Computed values

## delta-lanthanum metaborate
r²SCAN results
wavenumber of the most intense infrared band: 973 1/cm
integrated IR intensity (strongest peak): 1264 km/mol
combined IR intensity of all vibrational modes: 10232 km/mol
maximum polar-mode LO frequency ω_LO: 1275 1/cm

## Al4SnS7 in Pmn21
r²SCAN results
root-mean-square displacement of aluminum atoms along a at 298 K: 0.104 Å
root-mean-square displacement of aluminum atoms along b at 298 K: 0.110 Å
rms thermal displacement of Al atoms parallel to c at 298 K: 0.103 Å
root-mean-square displacement of tin atoms along a at 298 K: 0.131 Å
root-mean-square displacement of tin atoms along b at 298 K: 0.136 Å
rms thermal displacement of Sn atoms parallel to c at 298 K: 0.145 Å